Calculated properties

crystal & symmetry & system & theory & remark & result \\
\hline
Ti₆C₃N₂ & C2/m & - & SevenNet-l3i5 (machine-learned potential) & - & lowest optical phonon at the zone centre (negative if imaginary) 212.0 cm⁻¹ \\
MnFe₂MgN & P4/mmm & - & SOGGA & - & lowest optical phonon at the zone centre (negative if imaginary) 174.3 cm⁻¹ \\
IFCl₂ & P-1 & - & rVV10 & - & lowest optical phonon at the zone centre (negative if imaginary) 40.81 cm⁻¹ \\
C₂₀F₁₈ & C2 & - & rVV10 & - & lowest optical phonon at the zone centre (negative if imaginary) 31.65 cm⁻¹ \\
InAlO₃ & R3c & (0001) plane strained biaxially by -1% & DFT (r2SCAN) & - & lowest optical phonon at the zone centre (negative if imaginary) 154.0 cm⁻¹; mean electronic relative permittivity 3.809; long-wavelength refractive index (mean over directions) 1.952; birefringence (extraordinary less ordinary index) -0.053 \\
Zr₃NbC₂N₂ & R-3m & - & PET-MAD-S 1.6 (machine-learned potential) & - & lowest optical phonon at the zone centre (negative if imaginary) 117.5 cm⁻¹ \\
CoNi₂Rh₃Al₆ & Pm & - & MACE-MPA-0 (machine-learned potential) & - & lowest optical phonon at the zone centre (negative if imaginary) 106.4 cm⁻¹ \\
Cl & Cmce & external pressure of 1.5 GPa & DFT-LDA & doubtful: it relaxed to a cell whose proportions differ from the given one's by over 8% & lowest optical phonon at the zone centre (negative if imaginary) 40.82 cm⁻¹ \\